Within LDA (VWN), tetragonal Sc3Ni2Hg (#123) (keeping the Sc3Ni2Zn lattice) is found to have an average DOS within approximately ±0.2 eV of the Fermi level of 0.746 states/eV per atom. Within r2SCAN+rVV10, monoclinic Ca2Mg3Pd2 (#12) (-1% biaxial strain parallel to (001)) is found to have an average DOS within approximately ±0.2 eV of the Fermi level of 0.470 states/eV per atom, an E_strain of 0.937 meV atom⁻¹ and a half-trace of the in-plane stress tensor (compression negative) of -0.723 GPa.